| formula | space group | method | result |
|---|---|---|---|
| Na2AlGaSe4 | I-42m | r²SCAN | ΔEf -1.1 eV/atom |
| TiIrFeGe | I4̄m2 | GGA-PBEsol | minimum optical phonon frequency ω_min at the Γ point (imaginary modes negative) 131.4 1/cm |
| YOBr | P4/nmm | HSE | calculated electronic band gap 5.7 eV |
| InGa₂AlSb₄ | P4̄2m | PET-MAD-S 1.6 (machine-learned potential) | C44 32.11 GPa; Voigt-Reuss-Hill Poisson ratio ν_VRH 0.275; empirically estimated Vickers hardness 3.725 GPa; longitudinal acoustic velocity (polycrystalline average) 3.900 km/s; polycrystalline transverse sound velocity 2.174 km/s; elastic-constant Debye temperature TD 230.5 K |